r2SCAN meta-GGA predicts that Mn2NiBe (#129) (spin-paired calculation) has a volume of 9.8 Å³/atom.
the RPA on formation and cohesion (on r²SCAN's orbitals) predicts that Mg5Pd5Sb (#156) has a formation energy by the RPA of -0.72 eV per atom and a cohesive energy by the RPA of 3.21 eV per atom.
HSE06 hybrid DFT gives LaGa2AlN4 (#152) a computed band gap of 3.02 eV.
HSE06 hybrid DFT gives Ba2ZrO3(TeO3) (#8) a computed least direct gap of 3.33 eV and a computed band gap with spin-orbit coupling of 3.05 eV.
r2SCAN meta-GGA predicts that Hf5O2N5 (C2/m) has a volume of 11.6 Å³/atom.
r2SCAN meta-GGA gives Sc2BiS (R-3m) a bulk modulus of 80 GPa.
r²SCAN+rVV10 predicts that Bi2GaI4 (#113) has a density of 6.30 g/cm³, an energy above competing phases of 172 meV/atom, a cohesive energy of 2.20 eV/atom and a states at Fermi level of 0.66 per eV per atom.
r2SCAN meta-GGA predicts that Ti2TaW (F-43m) has a magnetic moment of 0.51 μB/atom.